Computed values

compound & symmetry & case & method & remark & result \\
\hline
Sr4Zr4O11 & P1 & Ta substituting for Zr (site 4 of 4), 1 in 8 & HSE06 & doubtful: it includes the strain energy of another functional's geometry & substitutional energy 3.0 eV \\
tetragonal ordered Hf$_{0.2}$Ti$_{0.8}$C & I4/m, #87 & neutral vacancy on the Ti sublattice (VTi), 40-atom cell & r2SCAN & - & average outward displacement of the defect's nearest neighbors 0.099 Å; maximum host-atom displacement 0.141 Å \\
trigonal magnesium orthosilicate & P-3m1, #164 & Cu replacing Mg (CuMg) (site 2 of 2), 1 in 12 & PBEsol+SOC & - & cell spin magnetic moment 0.998 μ_B; maximum atom-resolved spin moment 0.591 μ_B; maximum absolute site-resolved orbital moment m$_{orb}$ 0.061 μ_B \\
monoclinic Cu$_{2}$NiSnO$_{4}$ & P2/m, #10 & Co replacing Cu (CoCu) (site 2 of 2), 25% Co & PBE0 & - & computed widest DOS gap near the Fermi level E$_{F}$ 1.566 eV; computed ε(lowest unoccupied) − ε(highest occupied) 1.566 eV; cell spin magnetic moment 6 μ_B; maximum atom-resolved spin moment 2.019 μ_B \\
Mo3Ir & Pm-3n & Sn substituting for Ir, 1 in 8 & LDA & doubtful: it includes the strain energy of another functional's geometry & substitutional energy 0.7 eV \\
CoSi4 & P3121 & Sn substituting for Si (site 2 of 3), 1 in 24 & HISS & - & average DOS within approximately ±0.4 eV of the Fermi level 0.149 states/eV per atom \\
cubic Na$_{2}$PdH$_{6}$ & Fm-3m, #225 & (111) facet, 12.5 Å film & HSE12s & - & computed energy band gap 4.2 eV \\
MoNiP & Pnma & - & PET-OMat-S (machine-learned potential) & - & formation enthalpy -0.6 eV atom⁻¹ \\
Cr3GaTiSe8 & R3m & neutral Se interstitial, 26-atom cell & vdW-DF2 & - & cell spin magnetic moment 17.92 μ_B; maximum atom-resolved spin moment 2.858 μ_B \\
tetragonal gadolinium molybdate & P-42$_{1}$m, #113 & S replacing O (SO) (site 3 of 4), 1 in 24 & PBEsol & - & length of lattice vector a 7.438 Å; unit-cell edge length c 10.54 Å; mean shortest interatomic distance from the doping site 2.171 Å; ΔV/V (per-atom volumes) -0.236 % \\
roterbärite (CuPdBiSe$_{3}$) & - & (010) facet, 4.0 Å film & r2SCAN & - & electron affinity χ 4.9 eV \\
hexagonal Ag$_{2}$PdSn & P-6m2, #187 & Cd replacing Pd (CdPd), 1 in 9 & HSE06 & - & substitutional energy -0.8 eV \\
monoclinic Sc$_{5}$SeS$_{5}$ & C2/m, #12 & (100) facet, 5.5 Å film & r2SCAN & - & surface energy γ 1.6 J/m2 \\
Mg3Y4Ru2 & P2/m & (110) surface, 13.6 Å film & r2SCAN & - & surface energy γ 1.2 J/m2 \\
trigonal Na$_{3}$Ag$_{3}$Mn$_{3}$Te$_{5}$S & P3, #143 & far pair & PBEsol & not the ground state & computed widest DOS gap near the Fermi level E$_{F}$ 0.237 eV; computed ε(lowest unoccupied) − ε(highest occupied) 0.237 eV \\
Y5Zr3N8 & R-3m & Ta substituting for Zr, 1 in 6 & PBEsol & - & average DOS within approximately ±0.4 eV of the Fermi level 0.225 states/eV per atom \\